F5FeY (space group C2/c, monoclinic) / r²SCAN+U / gap slope with pressure: -5.6 meV/GPa / calculated gap slope with log volume: 0.51 eV / calculated least direct gap slope with log volume: 0.50 eV / log moment slope with log volume: 0.02 / hydrostatic bulk modulus: 91.7 GPa